DFT results

Calculations on the (110) surface of tetragonal La2H5 (lanthanum hydride) (No. 141) (3.9 Å film) with LDA yield a work function φ of 2.53 eV.

With r²SCAN, we obtain for a neutral gallium antisite on the scandium site (GaSc) in tetragonal Sc2CoNiGa10 intermetallic (No. 123) (28-atom cell) an average outward displacement of the defect's nearest neighbors of -0.004 angstrom and a largest host-atom relaxation distance of 0.098 angstrom.

Calculations on a neutral vacant silicon site (VSi) (site 6 of 6) in monoclinic Sn2Si6C5Ge3 (No. 6) (32-atom cell) with r²SCAN yield a D(E) averaged from about 0.4 eV below to about 0.4 eV above E_F of 0.129 states/eV per atom.

Calculations on a neutral vacant selenium site (VSe) (site 2 of 9) in triclinic Hf4TaSSe9 (No. 1) (30-atom cell) with r²SCAN+D3(BJ) yield an average outward displacement of the defect's nearest neighbors of 0.307 angstrom and a largest host-atom relaxation distance of 0.394 angstrom.